Yb3AuIn3Ge2 in P-62m
functional: r2SCAN meta-GGA
bulk modulus: 66 GPa